First-principles data

SiO2-covered Si(110), interstitial H (charge -1; 2.6 Å into the Si from the interface; nearest its centre are H at 0.0 Å, Si at 1.7 Å and Si at 2.4 Å) in a stack by PBEsol on HSE06 geometries (remark: atoms' shifts narrowly missed their lab check; one small model of the interface) -> initial-state Si 2p XPS shift produced by the defect at a single atomic site 1.7 Å from its center -0.86 eV, initial-state Si 2p BE shift due to the defect for the atom with the lower of 2 distinct values 2.4 Å from its center -0.45 eV, initial-state Si 2p BE shift due to the defect for the atom with the higher of 2 distinct values 2.4 Å from its center -0.39 eV, initial-state Si 2p XPS shift produced by the defect at a single atomic site 2.5 Å from its center -0.56 eV, change in Si 2p binding energy on introducing the defect (initial-state model, 2-atom average for the lower-valued of 2 kinds of site 2.6 Å from the defect centre) -0.57 eV, initial-state Si 2p BE shift due to the defect for the atom with the higher of 2 distinct values 2.6 Å from its center -0.43 eV
Al2O3-covered Si(001), Si dangling bond (backed by two Si and one O) (charge -1; 0.6 Å into the Si from the interface; nearest its centre are Si at 0.0 Å, O at 1.8 Å and Si at 2.3 Å) in a stack by PBEsol on HSE06 geometries (remark: atoms' shifts narrowly missed their lab check; one small model of the interface) -> initial-state Si 2p XPS shift produced by the defect at a single atomic site 0.0 Å from its center -0.53 eV, initial-state O 1s XPS shift produced by the defect at a single atomic site 1.8 Å from its center 0.22 eV, initial-state Si 2p BE shift due to the defect for the atom with the lower of 2 distinct values 2.3 Å from its center -0.18 eV, initial-state Si 2p BE shift due to the defect for the atom with the higher of 2 distinct values 2.3 Å from its center -0.06 eV, initial-state Al 2p XPS shift produced by the defect at a single atomic site 2.4 Å from its center -0.12 eV, initial-state O 1s BE shift due to the defect for the atom with the lower of 2 distinct values 3.3 Å from its center -0.56 eV
HfO2/SiO2 (La-doped) on Si(001), Si dangling bond (backed by two Si and one O) with B in place of the Si (charge 0; 1.0 Å into the Si from the Si/SiO2 interface at the channel's lower face; nearest its centre are B at 0.0 Å, O at 1.4 Å and Si at 2.1 Å) in a stack by PBEsol on HSE06 geometries (remark: atoms' shifts narrowly missed their lab check; one small model of the interface) -> initial-state Si 2p BE shift due to the defect for the atom with the higher of 2 distinct values 3.7 Å from its center 0.05 eV, defect-induced Si 2p XPS binding energy shift in the initial-state approximation, averaged over 2 atoms located 3.8 Å from the center of the defect -0.06 eV, initial-state Si 2p XPS shift produced by the defect at a single atomic site 3.9 Å from its center 0.09 eV, defect-induced Si 2p XPS binding energy shift in the initial-state approximation, averaged over 2 atoms located 4.0 Å from the center of the defect 0.04 eV, initial-state O 1s XPS shift produced by the defect at a single atomic site 4.0 Å from its center 0.13 eV, initial-state O 1s XPS shift produced by the defect at a single atomic site 4.1 Å from its center -0.03 eV